Calculations on the (114) surface plane of Pt4SeS3 (P-4m2) with RPBE (remark: on (114), C next to Pt, O to Se) yield a DFT-RPBE CO2 dissociation barrier starting from the gas-phase molecule of 2.038 eV, a dissociative chemisorption energy of CO2 with fragments on neighbouring sites at the RPBE level of 1.68 eV and an ETS for CO2 dissociation in RPBE of 2.04 eV.
Calculations on the (101) surface of MnP-type WP (Pnma) with RPBE (remark: on (101), nearest to W) yield a DFT-RPBE CO2 dissociation barrier starting from the gas-phase molecule of 0.445 eV.
Calculations on the (010) surface of CuGeAsTe (Pmn21) with RPBE (remark: on (010), C next to Cu, O to Te) yield a DFT-RPBE CO2 dissociation barrier starting from the gas-phase molecule of 2.823 eV, an ETS for CO2 dissociation in RPBE of 2.82 eV and a dissociative chemisorption energy of CO2 with fragments on neighbouring sites at the RPBE level of 2.57 eV.
With RPBE, we obtain for the (100) surface of In3GaBi4 (P-43m) (remark: on (100), C next to In, O to Bi and In) a DFT-RPBE CO2 dissociation barrier starting from the gas-phase molecule of 2.378 eV and an ETS for CO2 dissociation in RPBE of 2.38 eV.
Calculations on the (101) surface plane of PtSe (P42/mmc) with RPBE (remark: on (101), C next to Pt, O to Se) yield a DFT-RPBE CO2 dissociation barrier starting from the gas-phase molecule of 1.928 eV, a dissociative chemisorption energy of CO2 with fragments on neighbouring sites at the RPBE level of 1.52 eV and an ETS for CO2 dissociation in RPBE of 1.93 eV.
With RPBE, we obtain for the (011) surface plane of orthorhombic PdSi (remark: on (011), nearest to Si) a DFT-RPBE CO2 dissociation barrier starting from the gas-phase molecule of 0.828 eV.
With RPBE, we obtain for the (001) surface plane of TaAs (I41md) (remark: on the Ta side of (001)) a DFT-RPBE CO2 dissociation barrier starting from the gas-phase molecule of 0.00 eV.
With RPBE, we obtain for the (001) surface plane of RbCuSn3 (I4mm) (remark: on the Cu side of (001), C next to Cu, O to Cu and Sn) a DFT-RPBE CO2 dissociation barrier starting from the gas-phase molecule of 1.722 eV and a dissociative chemisorption energy of CO2 with fragments on neighbouring sites at the RPBE level of 1.01 eV.
With RPBE, we obtain for the (111) surface plane of Pt3Al (Pm-3m) (remark: on (111), C next to Pt, O to Al and Pt) a DFT-RPBE CO2 dissociation barrier starting from the gas-phase molecule of 0.96 eV, a dissociative chemisorption energy of CO2 with fragments on neighbouring sites at the RPBE level of 0.51 eV and an ETS for CO2 dissociation in RPBE of 0.96 eV.
With RPBE, we obtain for the (112) surface plane of D022-TiGa3 (I4/mmm) (remark: on (112), C next to Ga, O to Ti) a DFT-RPBE CO2 dissociation barrier starting from the gas-phase molecule of 0.426 eV, a dissociative chemisorption energy of CO2 with fragments on neighbouring sites at the RPBE level of 0.21 eV and an ETS for CO2 dissociation in RPBE of 0.43 eV.
Calculations on the (111) surface plane of ScIn2Sn (P4/mmm) with RPBE (remark: on (111), C next to In, O to In and Sc) yield a DFT-RPBE CO2 dissociation barrier starting from the gas-phase molecule of 0.892 eV and an ETS for CO2 dissociation in RPBE of 0.89 eV.